Q: What does HSE06+SOC give for BeGeAsP (space group Cc)?
A: The 900 K intrinsic carrier concentration is 1.3e+16 per cm³.

Task: estimate the r²SCAN+SOC result for BiCuO3 (space group Pnma) (remark: The undoped crystal's own electrons and holes change the coefficient by 10 μV/K or more up to 10¹⁸ per cm³ at 600 K and up to 10²⁰ at 900 K, and the second set's often at heavier doping and lower temperature too. Those values, of which some even have their sign reversed, hang on the gap, and on giving electrons and holes the same relaxation time. r2SCAN usually makes a gap too narrow. HSE06 gives these bands a gap of 1.58 eV).
Answer: 600 K intrinsic carrier concentration 3.9e+17 per cm³ and 900 K intrinsic carrier concentration 9.3e+18 per cm³